La4S2TeSeH4 in C2/m / PET-OMat-S (machine-learned potential) / aggregate shear-wave velocity V$_{S}$: 2.698 km/s / Debye temperature from elastic wave velocities: 330.1 K
monoclinic ordered Cs$_{0.5}$Na$_{0.5}$LiSnS$_{2}$ in Cm / PBEsol / aggregate shear-wave velocity V$_{S}$: 1.147 km/s / Debye temperature from elastic wave velocities: 128.2 K
scheelite-type YVO4 in I41/a / PBEsol / aggregate shear-wave velocity V$_{S}$: 3.537 km/s / Debye temperature from elastic wave velocities: 520.9 K
Ge3C in Imm2 / LDA / aggregate shear-wave velocity V$_{S}$: 2.704 km/s / Debye temperature from elastic wave velocities: 354.3 K
orthorhombic Ti$_{2}$VAlN$_{2}$ in Imm2 / PBEsol / aggregate shear-wave velocity V$_{S}$: 4.256 km/s / Debye temperature from elastic wave velocities: 626.2 K
Ca2MgIn3Zn4 in C222 / PBEsol / aggregate shear-wave velocity V$_{S}$: 2.169 km/s / Debye temperature from elastic wave velocities: 258.3 K
trigonal B$_{3}$P$_{2}$N in P3m1 / HISS / aggregate shear-wave velocity V$_{S}$: 7.271 km/s / Debye temperature from elastic wave velocities: 1127 K
rhombohedral ordered K$_{3}$AuSe$_{0.5}$S$_{1.5}$ in R3 / PET-OMAD-S (machine-learned potential) / aggregate shear-wave velocity V$_{S}$: 1.601 km/s / Debye temperature from elastic wave velocities: 168.5 K
GaAlSTe2 in Cc / PBEsol / aggregate shear-wave velocity V$_{S}$: 1.939 km/s / Debye temperature from elastic wave velocities: 209.9 K
monoclinic SrSnS$_{2}$ in P2$_{1}$/m / r2SCAN / aggregate shear-wave velocity V$_{S}$: 2.235 km/s / Debye temperature from elastic wave velocities: 248.1 K
orthorhombic ordered Mn$_{3}$GaSn$_{0.5}$Si$_{1.5}$ in Cmmm / MACE-MPA-0 (machine-learned potential) / aggregate shear-wave velocity V$_{S}$: 2.720 km/s / Debye temperature from elastic wave velocities: 383.1 K
Li6Br2I3Cl in P1 / PBEsol / aggregate shear-wave velocity V$_{S}$: 1.365 km/s / Debye temperature from elastic wave velocities: 152.2 K
tetragonal La$_{2}$MnZnN in P4/mmm / PBEsol / aggregate shear-wave velocity V$_{S}$: 2.601 km/s / Debye temperature from elastic wave velocities: 317.3 K
orthorhombic ordered Ta$_{0.75}$Nb$_{0.25}$Ru in Imm2 / PET-OMAD-S (machine-learned potential) / aggregate shear-wave velocity V$_{S}$: 2.123 km/s / Debye temperature from elastic wave velocities: 286.7 K
monoclinic AgHg$_{2}$GaSeS$_{3}$ in Cm / PET-OMAD-S (machine-learned potential) / aggregate shear-wave velocity V$_{S}$: 1.617 km/s / Debye temperature from elastic wave velocities: 188.4 K
tetragonal Y$_{2}$VPO$_{8}$ in I-4m2 / PBEsol / aggregate shear-wave velocity V$_{S}$: 3.623 km/s / Debye temperature from elastic wave velocities: 520.2 K
BaCe2Se3 in P-3m1 / PBEsol / aggregate shear-wave velocity V$_{S}$: 2.291 km/s / Debye temperature from elastic wave velocities: 250.0 K
tetragonal CrCo$_{5}$ in P4/mmm / PBEsol / aggregate shear-wave velocity V$_{S}$: 3.644 km/s / Debye temperature from elastic wave velocities: 553.0 K
Zn2AlGaP2O2 in Pc / MACE-MPA-0 (machine-learned potential) / aggregate shear-wave velocity V$_{S}$: 2.921 km/s / Debye temperature from elastic wave velocities: 388.6 K
monoclinic Ba$_{5}$SrS$_{2}$Se$_{4}$ in C2/m / MACE-MPA-0+D3(BJ) (machine-learned potential) / aggregate shear-wave velocity V$_{S}$: 2.339 km/s / Debye temperature from elastic wave velocities: 238.8 K
monoclinic Sc$_{4}$Mn$_{5}$RuSn$_{2}$ in C2/m / PET-OMat-S (machine-learned potential) / aggregate shear-wave velocity V$_{S}$: 2.296 km/s / Debye temperature from elastic wave velocities: 294.6 K
triclinic SrAs$_{2}$Se$_{2}$S$_{2}$ in P1 / PET-OMAD-S (machine-learned potential) / aggregate shear-wave velocity V$_{S}$: 1.483 km/s / Debye temperature from elastic wave velocities: 165.6 K
ZrTa2Ru6In3 in Cmmm / MACE-MPA-0 (machine-learned potential) / aggregate shear-wave velocity V$_{S}$: 2.785 km/s / Debye temperature from elastic wave velocities: 362.2 K
orthorhombic Pt$_{2}$SO in Fmmm / PET-OMAD-S (machine-learned potential) / aggregate shear-wave velocity V$_{S}$: 1.618 km/s / Debye temperature from elastic wave velocities: 220.3 K